First-principles data

Crystal; Space group; System; Functional; Remark; Work function Φ averaged over both faces [eV]
tetragonal CuAl2; #140; freestanding (100) thin film (t = 0.8 nm), 8 atomic layers, both faces Al-terminated and cut 1.09 Å above the next Al layer, with 3.5 Cl atoms/nm² adsorbed in an ordered layer on the top face; PBEsol on rescaled r2SCAN geometries; this method missed its lab check on elements' work functions; 4.88